Computed values

Calculations on chromium-site titanium in C11b Cr2Al (I4/mmm) (1 in 18) with HSE06 yield a substitution energy of -0.85 eV.

Calculations on copper-site hafnium in Cu2Al3 (P-3m1) (1 in 12) with HSE06 (remark: doubtful) yield a substitution energy of 1.60 eV.

Calculations on zirconium-site hafnium in Sc3Zr (P-6m2) (1 in 9) with r2SCAN+SOC (remark: doubtful: it includes the strain energy of another functional's geometry) yield a substitution energy of 0.02 eV.

Calculations on strontium-site hafnium (next to 3 Au and 4 Cu) in Sr2AuCu (P2_1/m) (1 in 16) with PET-MAD-S 1.6 (machine-learned potential) yield a substitution energy of 1.66 eV.

Calculations on copper-site cadmium in BaLaCuO4 (I4mm) (1 in 5) with HSE06 (remark: doubtful: it includes the strain energy of another functional's geometry) yield a substitution energy of -1.02 eV.

Calculations on phosphorus-site silicon (next to 4 Ga) in InGa2P2Sb (Imm2) (1 in 10) with r2SCAN yield a substitution energy of 1.11 eV.

With r2SCAN, we obtain for aluminum-site lead in PtPd2Al (Fmmm) (1 in 8) a substitution energy of 2.10 eV.

Calculations on Cu substituting for Rh (next to 2 Al and 10 Rh) in Rh7Al (Fm-3m) (1 in 28) with r2SCAN+SOC (remark: doubtful) yield a substitution energy of 0.38 eV.